First-principles data

At the r²SCAN0, of the electrons alone, at long wavelengths level, magnesium orthostannate (Cmc21) shows a n_max − n_min of 0.051 and a refractive index n of 1.795.
At the HSE06 with independent particles level, GaSiO3 (P-31m) (wavelength: 248) shows an optical absorption coefficient at 248 nm (HSE06 bands) of 0 per μm, an electronic dielectric constant ε∞ (HSE06, IPA) of 3.06 and an Abbe number from the HSE06 band structure of 50.7.
According to r²SCANh, In2BP3O12 (P63/m) (remark: without LO-TO splitting) has a top zone-centre optical mode of 1408 cm^-1.
At the r²SCAN+rVV10 level, Y5AuTe4 (I4/m) shows a shear modulus of 35 GPa and a modulus of elasticity in tension of 89 GPa.
At the r²SCAN level, the Mn7Ni9(111) surface (I4/mmm) shows an electron work function of 4.8 eV.
According to HSE, MgTiN2 (R-3m) has a calculated minimum vertical gap between the valence and conduction bands of 2.59 eV, a density ρ of 4.30 g/cm³ and a decomposition energy ΔEd (compound minus competing phases) of -122 meV atom⁻¹.
According to r²SCAN, Ni3AlO6 (P-3m1) has a volume of 10 Å^3/atom.
According to the Boltzmann equation for a metal (on r²SCAN's electron-phonon coupling, with PBEsol's spin-orbit correction), Rh5Pt2 (C2/m) (spin-orbit: if heavy) has a resistivity due to phonon scattering at 300 K, calculated with the r2SCAN functional and any correction for spin-orbit interaction of 10.98 μΩ cm, an intrinsic (phonon-limited) resistivity along the easy transport direction at 300 K of 10.29 μΩ cm, a ρ_max/ρ_min over crystal directions of 1.19, a r2SCAN electron mean free path at 300 K, including any spin-orbit correction of 4.8 nm, a Drude relaxation time at 300 K (r2SCAN, with any spin-orbit correction) of 9.6 fs and a r2SCAN square-wire resistivity ρ (w = 8 nm, T = 300 K, any SOC correction included) of 16.7 μΩ cm.